First-principles data

hydroxylated α-cristobalite SiO2(101) (single silanols, 4.9 OH/nm²), C atom (in C6H17N2OZr; bonded to 3 H and C; one of 2 alike) of the adsorbed product of the step O-Zr(NEtMe)3* + H2O → O-Zr(NEtMe)2(OH)* + HNEtMe (earlier: Zr(NEtMe)4 binds at O-H and loses NEtMe as HNEtMe), coverage 0.61 per nm² by PBEsol ΔSCF on r2SCAN+rVV10 geometries (remark: not checked against measurements; the product may have lower forms) → core-level C 1s binding-energy shift (relative to C bonded to 3 H and C in gaseous Zr(NEtMe)4) -0.38 eV